First-principles data

Calculations on Ga5AlAs6 [P3m1] (on the lattice of Ga5AlP6) with HSE06@PBE yield a computed minimum direct energy gap of 1.752 eV.